| crystal | symmetry | system | theory | remark | CBM effective mass [m_e] |
|---|---|---|---|---|---|
| Cl$_8$Li$_6$Mn | Fm$\bar{3}$m | - | r2SCAN+rVV10 | doubtful | 3.38 |
| Al$_4$As$_2$PSb | Cm | - | PBE | doubtful | 0.34 |
| AlGa$_2$N$_6$Sc$_3$ | C2/m | - | PBEsol | - | 0.31 |
| Ga2TeSe | R3m | sheet, 3 layers | optB88-vdW | - | 0.14 |
| Be$_2$Se$_3$Te$_3$Zn$_4$ | Cm | - | PBE | - | 0.16 |
| Hf$_2$O$_{12}$Pb$_4$SnTi | I4mm | - | LAK | - | 0.34 |
| Cd$_4$HgSe$_2$Te$_3$ | Imm2 | - | r2SCAN | - | 0.06 |
| HgPbTe$_2$ | R3m | atomically thin sheet, 3 layers | r2SCAN+D3(BJ) | - | 0.07 |
| C$_4$Hf$_3$Sn | P$\bar{4}$3m | - | PBE | - | 0.33 |
| In$_2$SeTe | P6$_3$mc | - | r2SCAN | - | 0.10 |
| GeN$_4$SiSn | P2$_1$/m | - | PBEsol | - | 0.28 |
| SrPbZrHfO6 | I-4 | - | PBE | doubtful | 0.47 |